Calculated properties

- dinickel silicide (Pnma), S_i center, under 1 bar each of H2S and H2, if no compound forms: r²SCAN (remark: not checked against measurements; the small cell strains the interstitial, raising its energy) log₁₀ solubility of S (S/host atomic ratio) at 100 °C -65.7, log₁₀ solubility of S (S/host atomic ratio) at 400 °C -37.7, log₁₀ solubility of S (S/host atomic ratio) at 800 °C -24.6
- trinickel silicide (Pm-3m), S_i center, under 1 bar of S2, if no compound forms: RPBE on rescaled r2SCAN geometries (remark: not checked against measurements; the small cell strains the interstitial, raising its energy) log₁₀ solubility of S (S/host atomic ratio) at 100 °C -49.5, log₁₀ solubility of S (S/host atomic ratio) at 400 °C -29.5, log₁₀ solubility of S (S/host atomic ratio) at 800 °C -20.1
- Al3Ru2 (I4/mmm), S_i center, under 1 bar of S2, if no compound forms: r²SCAN (remark: not checked against measurements) log₁₀ solubility of S (S/host atomic ratio) at 100 °C -28.6, log₁₀ solubility of S (S/host atomic ratio) at 400 °C -18.4, log₁₀ solubility of S (S/host atomic ratio) at 800 °C -13.6
- zirconium disilicide (Cmcm), S_i center, S takes a site of Si and pushes that atom out, under 1 bar of S2, if no compound forms: r2SCAN+rVV10 on rescaled r2SCAN geometries (remark: not checked against measurements) log₁₀ solubility of S (S/host atomic ratio) at 100 °C -37.6, log₁₀ solubility of S (S/host atomic ratio) at 400 °C -22.8, log₁₀ solubility of S (S/host atomic ratio) at 800 °C -15.9